First-principles data

We ran DFT (r2SCAN) on GaPdCu2 [P4/mmm] and found that its ⟨V_Bader⟩(Cu) is 11.8 Å³, its ⟨V_Bader⟩(Pd) is 16.2 Å³ and its ⟨V_Bader⟩(Ga) is 12.3 Å³.

When Zn11PtCa [C2/m] is calculated with DFT (r2SCAN), the ⟨V_Bader⟩(Ca) is 13.6 Å³, the ⟨V_Bader⟩(Pt) is 21.7 Å³ and the ⟨V_Bader⟩(Zn) is 15.1 Å³.

When Cs2TlTa6Cl18 [R-3] is calculated with r²SCAN+rVV10, the ⟨V_Bader⟩(Cs) is 36.2 Å³, the ⟨V_Bader⟩(Tl) is 31.2 Å³, the ⟨V_Bader⟩(Ta) is 13.7 Å³ and the ⟨V_Bader⟩(Cl) is 28.4 Å³.

When Zr2MnLaN4 [Cmcm] is calculated with DFT (r2SCAN), the ⟨V_Bader⟩(La) is 18.3 Å³, the ⟨V_Bader⟩(Mn) is 9.5 Å³, the ⟨V_Bader⟩(Zr) is 11.5 Å³ and the ⟨V_Bader⟩(N) is 13.5 Å³.

We ran DFT (r2SCAN) on Li5AtCl4 [P3m1] and found that its ⟨V_Bader⟩(Li) is 3.9 Å³, its ⟨V_Bader⟩(At) is 55.6 Å³ and its ⟨V_Bader⟩(Cl) is 39.2 Å³.

We ran DFT (r2SCAN) on CuBi2KS4 [Cmc2_1] and found that its ⟨V_Bader⟩(K) is 21.4 Å³, its ⟨V_Bader⟩(Bi) is 22.3 Å³, its ⟨V_Bader⟩(Cu) is 14.4 Å³ and its ⟨V_Bader⟩(S) is 29.7 Å³.

When Zn3(VO)2(PO4)4 [Fmm2] is calculated with DFT (r2SCAN), the ⟨V_Bader⟩(Zn) is 10.4 Å³, the ⟨V_Bader⟩(V) is 7.0 Å³, the ⟨V_Bader⟩(P) is 2.8 Å³ and the ⟨V_Bader⟩(O) is 16.1 Å³.

We ran DFT (r2SCAN) on PtRh3Ca2Sb4 [P-4m2] and found that its ⟨V_Bader⟩(Ca) is 14.7 Å³, its ⟨V_Bader⟩(Rh) is 22.4 Å³, its ⟨V_Bader⟩(Pt) is 24.8 Å³ and its ⟨V_Bader⟩(Sb) is 23.7 Å³.

When Pb7TeBr12 [R-3] is calculated with r²SCAN+rVV10, the ⟨V_Bader⟩(Pb) is 25.7 Å³, the ⟨V_Bader⟩(Te) is 39.8 Å³ and the ⟨V_Bader⟩(Br) is 42.1 Å³.

When AgBiOS [Pcca] is calculated with DFT (r2SCAN), the ⟨V_Bader⟩(Ag) is 18.1 Å³, the ⟨V_Bader⟩(Bi) is 18.7 Å³, the ⟨V_Bader⟩(O) is 12.2 Å³ and the ⟨V_Bader⟩(S) is 23.5 Å³.

When PdBa2TeO6 [C2/m] is calculated with DFT (r2SCAN), the ⟨V_Bader⟩(Ba) is 23.0 Å³, the ⟨V_Bader⟩(Pd) is 14.4 Å³, the ⟨V_Bader⟩(Te) is 8.5 Å³ and the ⟨V_Bader⟩(O) is 13.4 Å³.

We ran DFT (r2SCAN) on VRb3O3S [P2_1/m] and found that its ⟨V_Bader⟩(Rb) is 26.9 Å³, its ⟨V_Bader⟩(V) is 8.1 Å³, its ⟨V_Bader⟩(O) is 18.8 Å³ and its ⟨V_Bader⟩(S) is 37.7 Å³.

When AcZnCsF6 [Imma] is calculated with DFT (r2SCAN), the ⟨V_Bader⟩(Cs) is 36.0 Å³, the ⟨V_Bader⟩(Zn) is 9.0 Å³, the ⟨V_Bader⟩(Ac) is 21.9 Å³ and the ⟨V_Bader⟩(F) is 15.9 Å³.

We ran DFT (r2SCAN) on Ni2CoMn [P4/mmm] and found that its ⟨V_Bader⟩(Mn) is 10.3 Å³, its ⟨V_Bader⟩(Co) is 11.4 Å³ and its ⟨V_Bader⟩(Ni) is 12.0 Å³.

We ran DFT (r2SCAN) on FeCr5Nb6 [Immm] and found that its ⟨V_Bader⟩(Nb) is 15.5 Å³, its ⟨V_Bader⟩(Cr) is 13.8 Å³ and its ⟨V_Bader⟩(Fe) is 15.2 Å³.

When Sn4CuPt3Y2 [P-4m2] is calculated with DFT (r2SCAN), the ⟨V_Bader⟩(Y) is 17.3 Å³, the ⟨V_Bader⟩(Pt) is 26.8 Å³, the ⟨V_Bader⟩(Cu) is 16.0 Å³ and the ⟨V_Bader⟩(Sn) is 20.8 Å³.